Relaxed structures from a DFT study of an O vacancy holding one H in amorphous In-Mg oxide (In:Mg = 5:1)

They can include metastable forms and reference structures, such as a clean host or a free molecule. Learned potentials proposed many of the starting structures, and made any amorphous part.

A periodic cell (HIn50Mg10O84, charge +1), relaxed in r2SCAN:
145
Lattice="12.3427 0 0 0 12.3427 0 0 0 12.3427" pbc="T T T"
O 10.715 2.535 0.08
In 5.24 3.197 0.148
O 12.295 9.45 0.121
In 1.732 10.579 0.064
In 5.295 0.107 0.232
Mg 1.937 1.523 0.273
O 8.378 4.035 0.282
O 1.765 6.254 0.321
Mg 11.284 0.646 0.46
O 3.869 1.543 0.706
In 4.867 9.183 0.718
In 8.313 11.041 0.827
O 3.66 4.333 0.859
O 6.29 10.8 0.944
O 0.824 12.3 0.928
O 9.29 0.454 1.035
O 7.29 7.563 0.951
O 9.41 9.322 0.957
Mg 1.736 4.337 1.145
In 10.291 4.278 1.184
In 7.154 5.584 1.363
O 2.671 9.315 1.499
O 4.425 6.91 1.964
O 12.218 7.383 1.967
In 11.339 9.346 2.035
O 6.091 3.986 2.135
In 2.162 7.337 2.102
O 1.783 2.554 2.221
O 9.113 5.587 2.453
Mg 8.223 8.44 2.476
O 5.569 0.713 2.627
O 11.58 1.472 2.756
In 3.546 1.48 2.869
In 4.237 4.843 2.866
O 10.757 11.203 2.91
O 8.571 2.442 3.013
O 2.07 5.341 2.957
O 4.91 9.682 3.022
In 9.684 0.727 3.135
In 0.453 12.103 3.131
O 11.276 4.29 3.151
O 7.974 10.515 3.162
O 2.563 12.088 3.332
In 11.039 6.463 3.43
O 10.007 8.344 3.528
O 0.617 9.923 3.488
In 2.852 10.065 3.54
In 6.478 2.406 3.691
O 7.061 7.372 3.721
In 6.125 11.337 3.702
In 0.438 2.874 3.79
In 4.995 7.742 3.93
O 4.342 3.047 4.048
In 9.149 4.131 4.056
O 2.665 7.995 4.143
In 9.597 10.244 4.512
O 4.385 5.83 4.736
O 7.294 3.91 4.967
In 2.124 5.979 4.965
O 0.142 6.88 4.95
O 6.787 0.731 5.066
O 9.634 0.046 5.183
O 0.461 0.684 5.167
O 9.924 5.754 5.245
In 8.198 6.956 5.344
O 1.493 3.82 5.375
In 0.53 9.035 5.407
O 5.299 10.788 5.631
O 3.667 1.182 5.803
O 2.239 10.305 5.755
O 8.509 8.998 5.911
O 5.127 8.216 6.117
O 11.057 10.125 6.071
In 3.441 3.221 6.158
In 2.078 0.049 6.478
H 9.807 3.241 6.514
In 8.231 0.692 6.649
In 11.356 12.222 6.557
In 5.305 0.251 6.748
In 11.5 6.34 6.737
In 4.889 6.24 6.818
In 6.686 9.611 6.807
O 2.762 6.042 6.931
O 7.167 6.047 6.872
O 9.028 2.896 6.993
In 6.992 3.838 7.023
In 3.692 9.601 7.07
In 0.296 3.218 7.311
O 4.914 4.164 7.31
O 0.285 8.157 7.287
O 6.555 1.744 7.644
In 9.877 9.159 7.72
O 7.192 11.495 7.678
O 2.247 2.783 7.928
O 9.922 7.049 7.89
O 3.615 11.72 7.877
O 0.594 11.98 7.881
O 9.895 0.416 8.007
O 0.092 5.19 8.195
O 7.904 8.951 8.524
O 5.261 9.719 8.508
Mg 7.492 7.007 8.571
O 2.78 8.434 8.664
In 1.853 6.385 8.757
In 9.944 2.443 8.875
O 5.512 6.572 8.887
In 0.692 9.29 9.023
O 6.998 3.873 9.176
O 11.02 10.026 9.181
O 11.995 2.235 9.363
Mg 5.092 4.658 9.434
In 6.897 10.568 9.709
Mg 0.433 0.19 9.818
In 6.5 1.772 9.813
In 10.565 6.431 9.824
In 4.705 8.225 9.824
O 10.01 4.334 9.855
Mg 9.688 12.088 9.917
In 2.623 2.963 9.984
O 3.149 5.185 9.991
O 0.365 7.317 9.998
In 3.478 11.747 9.966
O 8.652 1.515 10.244
O 8.354 6.614 10.249
O 4.695 2.87 10.339
O 1.561 10.711 10.262
O 5.611 12.217 10.266
O 2.187 0.965 10.576
In 7.971 4.696 10.744
In 11.822 3.584 10.976
O 8.666 10.704 10.955
O 6.342 9.011 11.053
O 11.251 12.058 11.061
O 10.388 7.988 11.211
Mg 10.8 9.998 11.188
O 3.843 7.997 11.645
In 8.29 8.268 11.593
O 5.924 5.133 11.706
O 1.384 3.292 11.756
O 11.35 5.363 12.044
In 3.788 5.985 11.957
O 3.806 10.981 11.967
O 6.661 1.713 12.093
In 12.332 7.273 12.121
Mg 8.646 1.992 12.282

A periodic cell (HIn50Mg10O84, charge +1), relaxed in HSE06:
145
Lattice="12.3427 0 0 0 12.3427 0 0 0 12.3427" pbc="T T T"
O 10.719 2.505 0.124
In 5.234 3.203 0.133
O 12.272 9.44 0.112
In 1.682 10.598 0.065
In 5.297 0.12 0.189
Mg 1.938 1.53 0.268
O 8.401 4.029 0.259
O 1.793 6.296 0.311
Mg 11.264 0.605 0.433
O 3.881 1.543 0.694
O 3.671 4.347 0.85
In 4.764 9.279 0.753
In 8.296 11.046 0.807
O 9.404 9.347 0.915
O 6.272 10.807 0.888
O 0.8 12.316 0.935
O 7.374 7.483 0.955
O 9.277 0.453 1.053
Mg 1.744 4.367 1.089
In 10.289 4.244 1.224
In 7.181 5.529 1.361
O 2.63 9.333 1.495
O 4.396 6.891 1.982
O 12.217 7.403 1.967
In 11.334 9.364 2.023
O 6.08 3.974 2.138
In 2.156 7.335 2.103
O 1.803 2.574 2.185
O 9.103 5.548 2.47
Mg 8.216 8.44 2.464
O 5.575 0.713 2.64
In 3.555 1.475 2.839
O 11.617 1.513 2.885
In 4.221 4.828 2.868
O 10.763 11.222 2.898
O 2.049 5.332 2.955
O 4.885 9.697 3.006
In 9.716 0.753 3.148
O 8.591 2.452 3.056
O 7.956 10.516 3.14
O 11.272 4.328 3.171
In 0.455 12.123 3.17
O 2.568 12.093 3.309
In 11.031 6.488 3.42
O 10.008 8.37 3.488
O 0.609 9.936 3.503
In 2.832 10.069 3.545
In 6.481 2.402 3.703
In 0.489 2.998 3.731
O 7.05 7.406 3.734
In 6.127 11.344 3.707
In 4.986 7.742 3.911
O 4.33 3.022 4.043
In 9.146 4.149 4.09
O 2.675 7.995 4.109
In 9.583 10.257 4.488
O 4.379 5.832 4.722
O 0.147 6.905 4.934
O 7.298 3.891 4.987
In 2.135 6 4.958
O 6.781 0.742 5.083
O 9.618 0.034 5.184
O 0.475 0.53 5.221
O 9.913 5.801 5.227
In 8.178 6.974 5.348
O 1.525 3.834 5.358
In 0.516 9.062 5.413
O 5.323 10.793 5.615
O 2.267 10.263 5.764
O 3.648 1.169 5.886
O 8.495 9.012 5.879
O 5.118 8.216 6.106
O 11.028 10.115 6.066
In 3.429 3.2 6.17
H 9.809 3.208 6.538
In 2.074 12.331 6.512
In 11.348 12.202 6.581
In 8.225 0.689 6.654
In 11.528 6.37 6.712
In 5.305 0.233 6.754
In 4.888 6.237 6.801
In 6.68 9.615 6.788
O 7.161 6.046 6.865
O 2.768 6.106 6.918
O 9.023 2.896 7.019
In 6.978 3.831 7.032
In 3.686 9.552 7.1
In 0.275 3.227 7.294
O 4.905 4.168 7.29
O 0.311 8.181 7.279
O 6.545 1.735 7.654
In 9.869 9.164 7.696
O 7.177 11.495 7.673
O 2.223 2.851 7.944
O 9.956 7.066 7.854
O 3.62 11.668 7.891
O 0.583 11.952 7.912
O 9.884 0.416 8.009
O 0.115 5.216 8.143
O 7.91 8.951 8.474
O 5.275 9.688 8.497
Mg 7.457 7.022 8.561
O 2.787 8.421 8.708
In 1.869 6.372 8.759
In 9.966 2.462 8.876
O 5.499 6.568 8.872
In 0.685 9.265 9.046
O 6.996 3.874 9.178
O 11.017 9.947 9.189
O 11.976 2.229 9.416
Mg 5.089 4.663 9.435
In 6.912 10.561 9.689
Mg 0.427 0.188 9.822
In 6.495 1.774 9.807
In 10.567 6.451 9.768
In 4.739 8.217 9.834
O 10.052 4.363 9.887
Mg 9.678 12.126 9.93
In 2.624 2.966 9.98
O 3.162 5.208 10.01
O 0.354 7.283 10.002
In 3.459 11.739 9.969
O 8.658 1.557 10.238
O 8.358 6.603 10.203
O 4.69 2.871 10.331
O 1.561 10.69 10.274
O 5.601 12.211 10.257
O 2.19 0.961 10.563
In 7.986 4.698 10.728
O 8.653 10.758 10.935
In 11.815 3.561 11.024
O 6.413 8.986 10.994
O 11.246 12.029 11.05
O 10.382 7.922 11.233
Mg 10.762 9.972 11.182
In 8.289 8.213 11.599
O 1.403 3.289 11.732
O 5.939 5.121 11.706
O 3.927 8.01 11.669
In 3.821 6.009 11.978
O 3.769 11.009 11.982
O 6.654 1.723 12.073
In 12.316 7.245 12.13
O 11.446 5.289 12.179
Mg 8.646 1.989 12.278

A periodic cell (HIn50Mg10O84, charge +1), relaxed in r2SCAN:
145
Lattice="12.3427 0 0 0 12.3427 0 0 0 12.3427" pbc="T T T"
O 12.253 9.524 0.111
In 1.752 10.582 0.108
Mg 1.924 1.563 0.236
O 10.756 2.609 0.191
In 5.218 3.208 0.156
In 5.311 0.107 0.252
O 8.336 4.043 0.322
O 1.754 6.305 0.302
Mg 11.238 0.647 0.359
O 3.859 1.554 0.69
O 3.648 4.378 0.844
In 5.075 9.083 0.759
O 0.758 0.028 0.913
O 7.024 7.684 0.894
In 8.35 11.082 0.937
Mg 1.727 4.386 1.009
O 9.314 9.282 1.028
O 6.32 10.832 1.021
O 9.333 0.527 1.05
In 10.211 4.446 1.187
In 7.084 5.642 1.33
O 2.67 9.329 1.533
O 4.346 6.914 2.019
O 12.206 7.41 1.959
In 11.337 9.381 2.026
O 1.767 2.593 2.098
O 6.066 4.024 2.143
O 9.163 6.078 2.086
In 2.113 7.362 2.114
Mg 8.422 7.992 2.325
O 5.586 0.834 2.633
In 3.554 1.526 2.844
O 10.815 11.265 2.848
In 4.191 4.865 2.865
O 1.955 5.286 2.967
O 11.156 4.387 3.112
O 4.943 9.719 3.061
In 0.452 12.119 3.074
In 9.642 0.656 3.243
O 8.127 11.148 3.223
O 8.701 2.472 3.314
O 2.535 12.15 3.314
In 10.959 6.498 3.429
O 11.665 1.553 3.487
O 10.033 8.422 3.508
O 0.635 9.951 3.484
In 2.868 10.111 3.538
In 0.543 3.296 3.594
O 7.031 7.29 3.616
In 6.544 2.563 3.724
In 6.119 11.463 3.705
In 4.986 7.765 3.934
O 4.312 3.083 4.059
O 2.602 8.018 4.165
In 9.54 10.201 4.527
O 4.35 5.853 4.738
In 9.46 3.711 4.818
O 0.118 6.854 4.931
H 12.201 1.036 4.967
O 7.35 4.159 4.969
In 2.126 6.017 4.993
O 6.735 0.896 5.12
O 9.92 5.762 5.252
In 8.029 6.687 5.267
O 9.678 12.243 5.34
O 0.315 0.277 5.426
O 1.512 3.854 5.382
In 0.592 8.992 5.369
O 5.338 10.831 5.615
O 3.609 1.151 5.802
O 8.431 8.847 5.832
O 2.266 10.339 5.764
In 3.443 3.201 6.148
O 5.117 8.218 6.092
O 11.024 9.9 6.062
In 2.086 0.045 6.635
In 8.236 0.743 6.649
In 11.506 6.355 6.746
In 5.302 0.274 6.756
O 8.979 2.858 6.794
In 4.872 6.248 6.847
In 6.705 9.597 6.77
In 11.244 11.85 6.883
In 6.978 3.796 7.032
O 7.106 6.04 6.958
O 2.763 6.071 6.957
In 3.714 9.613 7.064
In 0.287 3.269 7.284
O 4.891 4.157 7.306
O 0.422 8.107 7.276
O 7.234 11.486 7.643
O 6.491 1.733 7.718
In 9.8 9.035 7.687
O 2.216 2.687 7.89
O 9.94 6.975 7.944
O 3.651 11.731 7.936
O 0.647 11.763 8.008
O 9.848 0.451 8.103
O 0.118 5.2 8.198
O 7.886 8.927 8.531
O 5.298 9.723 8.462
Mg 7.438 6.997 8.638
In 9.901 2.559 8.684
O 2.8 8.503 8.689
In 1.821 6.471 8.752
O 5.455 6.604 8.93
In 0.714 9.386 8.958
O 11.005 10.05 9.022
O 6.959 3.919 9.182
O 11.942 2.263 9.298
Mg 5.066 4.678 9.427
In 6.926 10.622 9.662
Mg 0.444 0.214 9.846
In 6.482 1.811 9.848
O 9.974 4.351 9.828
In 4.695 8.299 9.838
In 2.599 2.995 9.941
In 10.546 6.452 9.895
O 3.114 5.21 9.969
O 0.347 7.406 9.997
In 3.481 11.765 10.024
Mg 9.591 12.274 10.006
O 8.659 1.701 10.252
O 8.324 6.627 10.325
O 1.561 10.717 10.334
O 5.626 12.236 10.286
O 4.663 2.905 10.355
O 2.173 0.999 10.563
In 7.972 4.678 10.751
In 11.748 3.579 10.951
O 6.344 9.107 11.02
O 8.674 10.78 10.979
O 11.234 12.091 10.994
Mg 10.808 10.065 11.051
O 10.349 8.099 11.178
In 8.259 8.349 11.593
O 1.344 3.326 11.68
O 5.917 5.147 11.733
O 3.908 8.025 11.692
O 11.309 5.436 11.941
In 3.773 6.012 11.915
O 3.811 11.022 12.001
O 6.657 1.734 12.114
In 12.316 7.346 12.109
Mg 8.645 2.049 12.311

A periodic cell (HIn50Mg10O84, charge +1), relaxed in HSE06:
145
Lattice="12.3427 0 0 0 12.3427 0 0 0 12.3427" pbc="T T T"
O 12.242 9.521 0.108
In 1.732 10.589 0.089
In 5.282 0.074 0.226
Mg 1.926 1.568 0.232
O 10.749 2.604 0.166
In 5.212 3.198 0.157
Mg 11.225 0.649 0.349
O 8.358 4.032 0.289
O 1.764 6.318 0.301
O 3.868 1.551 0.7
In 5.169 8.947 0.83
O 0.747 0.032 0.908
O 3.675 4.405 0.854
O 7.054 7.639 0.901
Mg 1.75 4.396 1.034
O 9.297 9.279 1.036
O 6.299 10.791 0.966
In 8.328 11.073 0.958
O 9.316 0.519 1.062
In 10.233 4.451 1.147
In 7.118 5.59 1.294
O 2.642 9.347 1.522
O 12.211 7.426 1.942
O 4.399 6.985 2.036
In 11.334 9.376 2.022
O 1.78 2.608 2.106
O 9.164 6.054 2.068
In 2.141 7.381 2.099
O 6.079 4.022 2.155
Mg 8.436 7.96 2.337
O 5.579 0.821 2.671
In 3.553 1.527 2.837
In 4.226 4.887 2.874
O 10.805 11.253 2.853
O 11.291 4.448 2.964
O 2.039 5.342 2.953
O 4.947 9.733 3.088
In 0.451 12.108 3.056
In 9.655 0.662 3.246
O 8.112 11.146 3.228
O 2.531 12.155 3.32
O 8.716 2.467 3.391
In 10.979 6.486 3.406
O 11.674 1.537 3.457
O 10.042 8.41 3.513
O 0.63 9.96 3.49
In 2.864 10.113 3.51
In 0.532 3.272 3.591
In 6.527 2.537 3.745
O 7.063 7.353 3.681
In 6.122 11.467 3.748
In 5.01 7.79 3.968
O 4.301 3.081 4.053
O 2.606 8.036 4.151
In 9.548 10.207 4.516
O 4.374 5.88 4.731
H 12.219 1.025 4.949
In 9.378 3.699 4.921
O 0.119 6.869 4.922
O 7.286 4.079 5.021
In 2.142 6.039 4.971
O 6.724 0.879 5.153
O 9.912 5.737 5.218
O 1.525 3.878 5.342
In 8.079 6.776 5.318
O 9.658 12.248 5.339
O 0.316 0.256 5.388
In 0.594 9.007 5.365
O 5.356 10.835 5.647
O 2.284 10.317 5.773
O 3.59 1.16 5.856
O 8.442 8.897 5.853
In 3.418 3.206 6.146
O 5.125 8.229 6.12
O 11.022 9.92 6.064
In 2.079 -0.001 6.606
In 8.217 0.725 6.672
In 11.53 6.375 6.728
In 5.282 0.268 6.777
In 4.882 6.25 6.837
In 6.704 9.613 6.801
O 8.931 2.838 6.856
O 2.775 6.124 6.928
In 11.237 11.877 6.853
O 7.121 6.044 6.953
In 6.933 3.776 7.064
In 3.709 9.591 7.094
In 0.264 3.285 7.255
O 4.863 4.169 7.3
O 0.437 8.129 7.262
O 6.449 1.717 7.741
In 9.806 9.053 7.695
O 7.235 11.484 7.684
O 2.193 2.781 7.895
O 9.982 6.998 7.923
O 3.633 11.707 7.936
O 0.623 11.835 7.979
O 9.846 0.443 8.099
O 0.134 5.218 8.155
O 7.893 8.922 8.519
O 5.295 9.714 8.485
Mg 7.411 7.007 8.647
In 9.898 2.544 8.704
In 1.83 6.462 8.729
O 2.808 8.486 8.717
O 5.445 6.596 8.926
In 0.703 9.342 8.982
O 11.019 10.026 9.033
O 6.931 3.904 9.194
O 11.924 2.284 9.303
Mg 5.049 4.669 9.419
In 6.92 10.611 9.687
Mg 0.418 0.215 9.829
O 9.97 4.352 9.815
In 6.457 1.797 9.861
In 2.583 3.001 9.936
In 10.542 6.449 9.881
In 4.708 8.289 9.853
O 3.11 5.22 9.963
O 0.353 7.383 9.992
In 3.44 11.784 10.005
Mg 9.577 12.268 10.002
O 8.637 1.691 10.245
O 8.331 6.617 10.311
O 1.526 10.714 10.308
O 5.611 12.224 10.284
O 4.64 2.905 10.361
O 2.143 1.015 10.542
In 7.977 4.67 10.725
In 11.756 3.574 10.951
O 6.389 9.058 11.003
Mg 10.804 10.066 11.049
O 8.666 10.784 10.982
O 11.217 12.094 10.989
O 10.351 8.088 11.172
In 8.282 8.332 11.598
O 1.353 3.343 11.685
O 5.934 5.123 11.74
O 3.981 7.997 11.719
O 11.313 5.439 11.901
In 3.756 5.994 11.885
O 3.735 11.093 11.959
O 6.634 1.717 12.115
In 12.318 7.341 12.104
Mg 8.633 2.032 12.295

A periodic cell (HIn50Mg10O84, charge +1), relaxed in r2SCAN:
145
Lattice="12.3427 0 0 0 12.3427 0 0 0 12.3427" pbc="T T T"
O 10.605 2.655 0.049
O 12.282 9.503 0.116
In 1.772 10.54 0.083
In 5.113 3.207 0.215
In 5.279 0.134 0.322
Mg 1.926 1.531 0.272
O 8.191 4.143 0.336
Mg 11.194 0.731 0.37
O 1.661 6.271 0.373
In 5.001 9.154 0.679
O 3.804 1.532 0.798
O 0.777 12.334 0.828
O 3.482 4.316 0.91
O 7.141 7.731 0.876
In 8.327 11.056 0.946
O 9.274 0.518 0.994
In 10.104 4.603 0.987
O 9.348 9.292 1.042
O 6.298 10.842 1.025
Mg 1.503 4.329 1.346
In 6.6 5.832 1.306
O 2.735 9.308 1.531
H 11.699 3.206 2.027
O 4.596 6.799 1.977
O 12.217 7.416 1.959
In 11.324 9.363 2.027
O 6.006 4.024 2.143
In 2.087 7.39 2.136
O 11.874 4.165 2.161
O 9.379 6.061 2.246
Mg 8.512 7.929 2.332
O 1.771 2.545 2.529
O 5.561 0.82 2.68
O 11.569 1.446 2.917
In 4.129 4.812 2.927
O 10.798 11.22 2.866
In 0.439 12.083 2.914
In 3.55 1.508 3.024
O 2.073 5.444 3.036
O 4.964 9.72 3.076
In 9.576 0.65 3.156
O 8.132 11.195 3.22
O 8.708 2.5 3.291
O 2.461 12.128 3.401
In 11.02 6.527 3.454
O 0.665 9.941 3.454
O 7.064 7.22 3.576
O 10.077 8.45 3.558
In 2.896 10.114 3.575
In 6.599 2.567 3.712
In 6.133 11.455 3.736
In 5.019 7.764 3.933
In 0.348 2.83 4.096
O 2.708 8.038 4.149
O 4.436 3.094 4.158
In 9.592 10.272 4.53
O 4.424 5.863 4.768
O 0.149 6.897 4.921
In 9.713 3.45 4.959
O 7.483 4.077 5.032
In 2.147 6.05 5.039
In 7.951 6.181 5.049
O 6.757 0.896 5.144
O 9.994 5.671 5.187
O 9.721 0.065 5.295
In 0.545 9.066 5.387
O 1.58 3.909 5.51
O 5.305 10.846 5.63
O 3.615 1.149 5.741
O 2.221 10.39 5.783
O 8.506 9.128 5.902
O 0.346 1.357 5.966
O 5.131 8.251 6.098
O 11.126 10.127 6.06
In 3.524 3.2 6.176
In 2.065 0.137 6.668
In 8.225 0.726 6.686
In 11.43 6.382 6.7
In 11.314 12.165 6.74
In 5.291 0.287 6.76
In 6.703 9.616 6.78
O 8.956 2.83 6.931
O 7.135 6.024 6.917
In 4.909 6.28 6.854
O 2.804 6.137 6.974
In 6.982 3.78 7.103
In 3.696 9.644 7.059
In 0.494 3.153 7.318
O 4.908 4.193 7.346
O 0.366 8.101 7.253
O 6.44 1.752 7.746
In 9.798 9.163 7.662
O 7.169 11.525 7.689
O 9.909 7.057 7.929
O 3.63 11.773 7.935
O 2.374 2.598 7.974
O 0.09 5.112 8.004
O 0.609 11.725 7.978
O 9.86 0.434 8.116
O 5.251 9.726 8.485
Mg 7.495 7.039 8.552
O 7.872 8.974 8.561
In 1.757 6.473 8.694
O 2.759 8.514 8.667
In 9.791 2.52 8.818
O 5.486 6.6 8.922
In 0.678 9.397 8.916
O 10.989 10.006 9.111
O 11.921 2.354 9.152
O 6.911 3.898 9.248
Mg 5.014 4.69 9.453
In 6.861 10.621 9.68
O 9.886 4.357 9.822
In 4.655 8.257 9.834
Mg 0.445 0.103 9.868
In 6.422 1.81 9.887
O 3.011 5.182 9.945
In 10.482 6.489 9.874
O 0.314 7.37 9.948
In 2.569 2.975 10.035
In 3.482 11.762 10.022
Mg 9.571 12.188 10
O 8.573 1.584 10.286
O 8.285 6.682 10.289
O 1.566 10.697 10.314
O 5.587 12.241 10.329
O 4.616 2.912 10.414
O 2.143 0.971 10.592
In 7.862 4.773 10.783
In 11.737 3.604 10.909
O 6.261 9.112 11.049
O 8.639 10.706 10.995
O 11.211 12.106 11.012
Mg 10.814 10.052 11.107
O 10.343 8.098 11.214
In 8.254 8.414 11.545
O 5.725 5.184 11.713
O 3.846 7.954 11.683
O 1.26 3.27 11.789
O 11.255 5.503 11.762
In 3.575 5.933 11.916
O 3.816 10.998 12.01
In 12.304 7.346 12.08
O 6.585 1.771 12.155
Mg 8.572 2.085 12.315

A periodic cell (HIn50Mg10O84, charge +1), relaxed in HSE06:
145
Lattice="12.3427 0 0 0 12.3427 0 0 0 12.3427" pbc="T T T"
O 10.601 2.646 0.038
O 12.268 9.493 0.115
In 1.741 10.542 0.073
Mg 1.924 1.516 0.237
In 5.087 3.201 0.198
In 5.28 0.149 0.313
O 8.211 4.148 0.304
Mg 11.177 0.723 0.357
O 1.654 6.288 0.383
In 4.903 9.243 0.653
O 3.796 1.526 0.791
O 0.773 12.331 0.817
O 3.482 4.325 0.912
O 7.272 7.604 0.866
O 9.26 0.51 0.991
In 10.112 4.598 0.998
O 9.342 9.299 1.047
O 6.285 10.851 0.995
In 8.315 11.047 0.965
In 6.547 5.793 1.224
Mg 1.516 4.319 1.367
O 2.72 9.312 1.511
H 11.739 3.173 1.987
O 4.66 6.771 1.993
O 12.212 7.431 1.963
In 11.312 9.368 2.024
O 5.998 4.005 2.123
O 11.892 4.13 2.122
In 2.061 7.4 2.142
O 9.438 6.021 2.305
Mg 8.536 7.88 2.347
O 1.768 2.548 2.557
O 5.545 0.816 2.695
O 11.58 1.429 2.927
In 4.144 4.821 2.932
O 10.803 11.221 2.862
In 0.444 12.083 2.902
In 3.541 1.51 3.012
O 2.094 5.461 3.036
O 4.949 9.74 3.071
In 9.587 0.653 3.152
O 8.127 11.214 3.221
O 8.697 2.478 3.327
O 2.461 12.125 3.39
In 11.035 6.557 3.489
O 0.67 9.95 3.462
O 10.088 8.469 3.564
In 2.891 10.113 3.574
In 6.594 2.56 3.716
O 7.111 7.317 3.671
In 6.134 11.466 3.753
In 5.049 7.776 3.921
In 0.331 2.835 4.105
O 4.43 3.089 4.149
O 2.735 8.039 4.109
In 9.598 10.292 4.528
O 4.441 5.882 4.761
O 0.168 6.924 4.93
In 9.723 3.444 4.97
O 7.479 4.067 5.04
In 2.165 6.064 5.032
In 7.952 6.146 5.05
O 6.747 0.903 5.16
O 10.001 5.686 5.216
O 9.718 0.078 5.298
In 0.537 9.102 5.402
O 1.596 3.914 5.504
O 5.332 10.855 5.636
O 3.61 1.15 5.782
O 2.242 10.377 5.792
O 8.524 9.242 5.948
O 0.356 1.365 5.979
O 5.129 8.265 6.115
O 11.139 10.16 6.055
In 3.519 3.196 6.171
In 2.065 0.123 6.676
In 8.216 0.714 6.69
In 11.445 6.407 6.702
In 11.311 12.189 6.737
In 5.287 0.282 6.769
In 4.917 6.282 6.843
In 6.696 9.632 6.797
O 8.939 2.818 6.935
O 7.138 6.012 6.918
O 2.815 6.184 6.958
In 6.97 3.77 7.106
In 3.691 9.621 7.086
In 0.502 3.166 7.307
O 4.903 4.197 7.324
O 0.378 8.123 7.251
In 9.788 9.186 7.677
O 7.156 11.535 7.721
O 6.422 1.749 7.753
O 9.947 7.091 7.934
O 3.627 11.757 7.941
O 2.369 2.634 7.979
O 0.117 5.128 7.962
O 0.601 11.745 7.97
O 9.855 0.434 8.114
Mg 7.476 7.039 8.547
O 5.24 9.723 8.514
O 7.856 8.969 8.56
In 1.768 6.463 8.684
O 2.763 8.499 8.691
In 9.785 2.521 8.809
O 5.478 6.595 8.912
In 0.672 9.354 8.943
O 11.899 2.404 9.132
O 11.001 9.986 9.119
O 6.902 3.889 9.251
Mg 5.016 4.689 9.465
In 6.854 10.607 9.7
O 9.89 4.363 9.804
In 4.67 8.237 9.842
Mg 0.445 0.059 9.863
In 6.412 1.802 9.882
O 3.003 5.183 9.945
In 10.475 6.494 9.869
In 2.565 2.965 10.024
O 0.319 7.345 9.952
In 3.478 11.758 10.017
Mg 9.561 12.196 10.003
O 8.565 1.594 10.274
O 8.284 6.672 10.268
O 1.569 10.677 10.308
O 5.576 12.235 10.339
O 4.601 2.895 10.404
O 2.139 0.955 10.572
In 7.896 4.759 10.752
In 11.728 3.599 10.912
O 8.631 10.706 10.989
O 11.205 12.099 11.004
O 6.264 9.098 11.076
Mg 10.789 10.044 11.106
O 10.337 8.085 11.218
In 8.255 8.387 11.553
O 5.689 5.157 11.674
O 3.871 7.932 11.687
O 1.262 3.257 11.76
O 11.244 5.494 11.758
In 3.543 5.923 11.905
O 3.792 11.011 12.014
O 6.57 1.78 12.143
In 12.287 7.334 12.083
Mg 8.565 2.084 12.305
